Formula; Symmetry; Case; Method; Remark; Result; observed
CuPt5RuNi5; Pmmm; -; r2SCAN; -; formation energy per atom -0.07 eV per atom; -
half-Heusler PbNiHf; -; -; r2SCAN; -; bulk modulus B 128 GPa; -
PbAlTi4C2; P6_3/mmc; -; r2SCAN; -; bulk modulus B 137 GPa; -
Sn12Ge11SeO48; P2/m; -; B3LYP; -; average volume per atom 11.0 Å³/atom; -
Sc22MnGdTe12Se24 (010) surface; Pmm2; -; r2SCAN+rVV10; -; γ_surf 0.49 J/m^2; -
HfSi2N4; R-3m; -; r2SCAN; -; formation energy per atom -1.25 eV per atom; -
WBS4; P1; -; HSE06+D3; -; average volume per atom 19.5 Å³/atom; -
SnNbTa (001) surface; P4/nmm; -; r2SCAN; -; work function 4.43 eV; -
NbSbO5; Cc; -; r2SCAN; -; "volumetric mass density 5.93 g/cc; cohesive energy per atom 5.48 eV per atom"; -
Au4Ca2Rb (114) surface; Immm; -; r2SCAN; -; γ_surf 0.52 J/m^2; -
W6Ti12Pb2N21; P-3; -; r2SCAN; -; magnetic moment per atom 0.00 Bohr magnetons per atom; -
Ti3In2Cl8; R3m; -; r2SCAN+rVV10; -; magnetic moment per atom 0.00 Bohr magnetons per atom; -
BaBeHF3; Pnma; -; HSE06; -; calculated Eg (direct) 7.44 eV; -
CsTi2W7Si18N36; P-6m2; -; r2SCAN; -; "largest atomic magnetic moment 0.13 μ_B; magnetisation μ0M 0.01 T; magnitude of the spin polarisation of the Fermi-level density of states 25 %"; -
Ta2Zn2Ca3SiO12; I4_1/acd; -; r2SCAN; -; average volume per atom 12.2 Å³/atom; -
MgSiO3; C2/m; ion: H, by: interstitial, directions: 1; a search for hops corrected in HSE06 (with a learned potential, which alone relaxed some or all structures); -; lowest barrier to long-range interstitial H migration with the HSE06 hybrid functional 0.14 eV; -
Ga2O3; P-3m1; -; r2SCAN+rVV10; -; "shear modulus μ 27 GPa; Young's modulus E 73 GPa"; Ga2O3 (β, C2/m): shear modulus = 88 GPa (Voigt average from measured single-crystal stiffnesses), Young's modulus = 261 GPa (single crystal, nanomechanical resonators)
Pt3Mg2Sc2; I4/mmm; -; r2SCAN; -; "shear modulus μ 47 GPa; Young's modulus E 124 GPa"; -
Sn2Cu2Ir3Hf3Sc2Sb3 (0001) surface; P3m1; -; r2SCAN; -; γ_surf 1.49 J/m^2; -
Sc2Fe3Y3O12 (110) surface; Ia-3d; -; r2SCAN+U; -; γ_surf 2.21 J/m^2; -
Ca3ScAlSiS8; P21/c; -; r2SCAN; -; bulk modulus B 43 GPa; -
berndtite (SnS2); P-3m1; -; the study of doping limits (r2SCAN+rVV10, against HSE06's band edges); -; "p-type Fermi-level pinning energy above the valence-band maximum 0.57 eV; E_CBM − E_pin for n-type doping -0.64 eV"; -
PbRbBr3; Cmcm; -; HSE06; -; calculated band gap 3.55 eV; -
Sn8AuNi; C222; -; r2SCAN; -; average volume per atom 24.1 Å³/atom; -
Sn12GdSr3O15N; P3; -; r2SCAN; -; average volume per atom 18.6 Å³/atom; -
ZnLi4TeO6; C2; -; HSE06; -; formation energy per atom -1.75 eV per atom; -
GdK3Br6; P2_1/c; -; r2SCAN; the magnetic order is undecided; magnetic moment per atom 0.70 Bohr magnetons per atom; -
Ru3Ca2O8; R3m; -; r2SCAN; -; "volumetric mass density 5.19 g/cc; energy above the convex hull of competing phases 42 meV/atom; cohesive energy per atom 5.35 eV per atom"; -
Cu2ThSi2 (116) surface; I4/mmm; -; r2SCAN; -; work function 3.90 eV; -
CrVO4-type InPO4; Cmcm; -; G0W0 with the Bethe-Salpeter equation (from r2SCAN); -; "lowest direct excitonic transition energy from G₀W₀ and the Bethe–Salpeter equation 5.53 eV; calculated Eb of the optical-gap exciton 0.50 eV"; -
ZnTiB2O6; R-3; -; HSE06; -; calculated Eg (direct) 4.45 eV; -
Al2Zn3Zr; P4/mmm; V_Zn× center; r2SCAN; -; total magnetic moment change ΔM upon vacancy formation 0.00 μ_B; -